DFT results

compound & space group & system & theory & remark & result \\
\hline
InGaZnO$_{4}$ quenched into the amorphous state at 270 K ps⁻¹ & - & O atom (of a hydroxyl; neighbours Zn at 1.97 Å (which has 4 O), Zn at 2.06 Å (4 O), Ga at 2.10 Å (5 O); H at 0.984 Å; 0.98 Å from the defect) at interstitial H (charge +1; as a hydroxyl; nearest metals Zn at 2.3 Å, Zn at 2.5 Å, Ga at 2.7 Å, Ga at 3.0 Å and In at 3.0 Å), spectrum broadened by 1 eV, photon energies calibrated using the experimental ZnO peak & LAK with a full core hole on r2SCAN geometries & such values missed their lab check; a learned potential made the glass & O K-edge XANES onset energy at σ = 0.25 Mb 533.87 eV; centre of gravity of the oxygen K-edge X-ray absorption spectrum over 528–548 eV 539.52 eV; energy position of peak 1 of 2 in the O K-edge X-ray absorption near-edge structure 536.4 eV; O K-edge photoabsorption peak location (no. 2 of 2) 539.0 eV \\
α-cristobalite SiO2(101) with 4.9 OCH3 per nm² & - & etch step (*O)3Si(OCH3) + HF(g) + H2O(g) → (*O)3SiF + CH3OH(g) + H2O(g) (HF replacing OCH3, with H2O as the proton's relay), 1.63 nm² cell & HSE06-D3(BJ)//r2SCAN+rVV10 with a ωB97M-V cluster correction & not checked against measurements & simultaneous adsorption energy of both reactant molecules (below zero when bound) -1.05 eV; net energy change from isolated reactants to isolated products -0.13 eV; reaction energy from separated reactants to adsorbed products -0.29 eV; total desorption energy of the two gaseous products 0.16 eV \\
ZB indium phosphide & - & In$_{\mathrm{P}}$, charge 0, spin 1, about C3v symmetry, nucleus: P with 4 In at 2.55 to 2.56 Å, 8.37 Å from the atom with the most spin, mean of 6 alike & DD-PBE0 on HSE06 geometries & the isotropic part lacks core polarization & A$_{iso}$(³¹P) 7.98 MHz; ³¹P anisotropic hyperfine coupling constant b (A∥ = a + 2b) 3.40 MHz \\
hydrolysis of the B-O bond in B(OH)$_{2}$-OSi(OH)$_{3}$ (a borosilicate glass cluster model) by water in aqueous solution & - & 1 additional explicit water molecule(s), neat water, associative pathway & PBE0-D3(BJ)/SMD//B3LYP-D4 & this method missed its lab check & ΔG‡ at 25 °C (maximum rise in G from the reactants or any prior minimum) 77.1 kJ mol⁻¹; log10 of the per-bond transition state theory rate in s⁻¹ at 25 °C in pure H2O -0.7 \\
fluorinated monoclinic HfO2(-111), with 18.3 F per nm² & - & F atom (bonded to W; F-W 1.83 Å; one of 4 alike) of intact adsorbed WF6, coverage 0.76 per nm² & r2SCAN+rVV10 & the surface is metastable, as it has a lower form; a bond of the surface opens & height along the surface normal, measured from the adsorbate-free slab's topmost heavy atom 1.5 Å \\
an α-In2Se3-type monolayer of In2Se3 & - & at -2% biaxial strain, in a form with sixfold metals and the middle anion off-centre, on the polar form's lattice & DFT-r2SCAN & not checked against measurements & total energy minus that of the polar structure 5.60 meV per 5-atom cell \\
amorphous Ga-Zn oxide (Ga:Zn = 1:2) & - & Zn atom (neighbours O at 1.93, 1.95, 1.97 and 2.06 Å; nearest metal Zn at 2.98 Å; 2.24 Å from the defect) at an O vacancy (charge +2; the missing O was bonded to 1 Ga and 3 Zn; nearest metals Ga at 1.8 Å, Zn at 2.2 Å, Zn at 2.3 Å, Zn at 2.3 Å and Zn at 3.1 Å) & DFT-r2SCAN & such values missed their lab check; a learned potential made the glass; the sign means little, as η is near 1 & zinc-67 quadrupolar coupling C_Q 8.2 MHz; EFG asymmetry parameter η 0.93 \\
a-Hf$_{2}$Si$_{2}$O$_{5}$N$_{2}$ & - & reaction Si-O + NH3 → Si-NH2 + H-O of one molecule with one Si-O bond, one typical site, d(Si–O) = 1.6 Å, attacked Si bound to 2 O + 2 N, leaving O to 1 Si + 2 Hf, ∠(attacked–leaving–neighbor) = 94°, 154° & r2SCAN+rVV10 & not checked against measurements; a learned potential made the glass; other bonds change too; the search is unsure in glasses with a metal & reactant complex energy with respect to the isolated molecule and the empty glass 0.13 eV \\
4H-silicon carbide & P6$_{3}$mc & (P$_{\mathrm{C}}$ + As$_{\mathrm{Si}}$) complex, C at the h site, Si at the k site, total moment 0 μB for q = +2 and 1 μB for q = +1, metastable geometry for q = +2 & DD-r2SCAN + one-dimensional multiphonon theory with HSE06 coupling & the same atoms are lower as another defect; one charge is never the lowest (negative U); the pair isn't bound at some charges; from an extrapolated curve; near or past the s-wave limit, so it only shows fast capture; such values missed their lab check badly, and real capture can be far faster & direct nonradiative multiphonon electron capture cross section at T = 300 K, initial charge state +2 2e-13 cm² \\
Sb_3 cluster adsorbed on Ir(111) & - & lowest-energy structure found, unreacted with the surface & RPBE & the same calculation in r2SCAN+rVV10 missed its lab check & energy gain per atom on clustering of isolated adatoms (positive if clustering is favorable) -0.09 eV; energy to remove one atom from the cluster as an isolated adatom -0.19 eV; per-atom atomization energy of the supported cluster, to free atoms and the bare surface 3.89 eV \\
a-In–Ga–Zn–O with cation ratio In:Ga:Zn = 1:2:1 & - & O atom (bonded to 2 In, 1 Ga and 1 Zn; 3.61 Å from the defect) at an O vacancy (charge +2; the missing O was bonded to 1 In, 1 Ga and 1 Zn; nearest metals Zn at 2.4 Å, Ga at 2.8 Å, In at 2.9 Å, Ga at 3.1 Å and Ga at 3.2 Å) & DFT-r2SCAN & not checked against measurements; a learned potential made the glass; without the cell's charged background, about 0.2 eV higher per unit of positive charge; with the core hole its sign may differ & O 1s XPS binding energy shift (initial-state approximation) referenced to the mean of all O sites in the defect-free film 0.00 eV; ΔE$_{B}$(O 1s, initial state) with respect to the same site in the defect-free cell 0.12 eV \\
step CH$_{3}$OH* → CH$_{3}$* + OH* on the (211) surface of rhodium precovered with 1.7 (Cp) per nm² & - & surface cell area 1.78 nm² & harmonic transition-state theory on optB88-vdW//rev-vdW-DF2 & the same calculation in rev-vdW-DF2 missed its lab check on clean surfaces' barriers; the layer rearranges into a higher form than its reference, and a lower one may exist; the search may have missed a lower arrangement of the layer & log10 of the forward rate coefficient in s⁻¹ at 200 °C -3.4; log10 of the forward rate coefficient in s⁻¹ at 300 °C -0.5; log10 of the forward rate coefficient in s⁻¹ at 400 °C 1.6; log10 k$_{b}$ (s⁻¹ per site, unit coverages) at 300 °C -9.1; log10 of the probability of reaction per impinging gas molecule at 300 °C, provided the layer does not block it -10.5 \\
amorphous Ga-Zn oxide (Ga:Zn = 5:1) & - & Ga atom (bonded to 4 O; to 5 O without the defect; 2.43 Å from the defect) at an O vacancy (charge +2; the missing O was bonded to 3 Ga; nearest metals Ga at 1.7 Å, Ga at 2.4 Å, Ga at 2.7 Å, Ga at 2.9 Å and Ga at 3.2 Å) & HSE06 on r2SCAN geometries & such values missed their lab check; a learned potential made the glass & C_Q(⁷¹Ga) 22.0 MHz \\
bixbyite indium(III) oxide & Ia-3 & Bi$_{\mathrm{In}}$, charge +1, spin 1/2, on the In site with 6 O at a mean 2.19 Å, about C2 symmetry, nucleus: In with 6 O at 2.15 to 2.20 Å, 3.89 Å from the atom with the most spin, mean of 2 alike & r2SCAN on HSE06 geometries & - & quadrupolar coupling constant C$_{Q}$ of ¹¹⁵In 144 MHz; site spin magnetisation (Voronoi-cell integration) 0.002 electrons \\
Ge(111), with one H on each top Ge atom & - & etch step (*Ge)GeF3 + HF(g) + H2O(g) → *GeH + GeF4(g) + H2O(g) (HF breaking the last Ge-Ge back bond, with H2O as the proton's relay; once the site has reacted with 2 HF), 1.25 nm² cell & r2SCAN+rVV10 & may include the relief of strain in an etched pit; other bonds change too; the product probably lies well above its usual form & ΔZPE of reaction (isolated reactants to isolated products) -0.03 eV \\
aqueous oxidation of the Si-Si bond of SiH2(NH2)-SiH3 (a cluster model of silicon-rich nitride) by H2O2 & - & explicit solvation by 3 extra H2O, etchant conc. 1 M, nonconcerted oxidation, alternate mechanism to the lowest found & ωB97M-V/C-PCM//B3LYP-D4 & this method missed its lab check; rough, as a constrained structure stands in for a saddle; probably too high, as this functional overestimates saddles with a long O-O bond & ΔG‡ at 25 °C (maximum rise in G from the reactants or any prior minimum) 82.6 kJ mol⁻¹ \\